Computed values

compound, symmetry, system, functional, remark, E_surf [J/m^2]
tetragonal TiPt7(100) slab, I4/mmm, 3.9 Å thick, LDA, doubtful: it includes the strain energy of another functional's geometry, 2.78
tetragonal FeCo5Ni2(100) slab, I4/mmm, 5.2 Å thick, PBEsol, -, 2.90
tetragonal SrMnIrP2(100) slab, I-4m2, 5.9 Å thick, r²SCAN, doubtful: it includes the strain energy of another functional's geometry, 1.10
tetragonal MnFe4Al3(110) slab, P4/mmm, 4.0 Å thick, PET-OMat-S (machine-learned potential), -, 1.89